DFT results

- non-crystalline InGaZnO$_{4}$, In atom (bonded to 6 O at 2.14 to 2.38 Å), non-defective cell, melt-quench realization 6: HSE06 on r2SCAN geometries (remark: such values missed their lab check, which had only other elements; a learned potential made the glass) ¹¹⁵In quadrupole coupling C_Q (eQV_zz/h) -212 MHz